DFT results

[vdW-DF3-opt2] Ge₂SeTe [Cm], (010) surface plane, 8.1 Å thick layer (remark: doubtful: it includes the strain energy of another functional's geometry): surface energy per unit area = 0.42 J/m2
[TPSS] KBiS₂ [P3̄m1], (101̄0) surface plane, 14.0 Å thick layer (remark: doubtful: it includes the strain energy of another functional's geometry): surface energy per unit area = 0.27 J/m2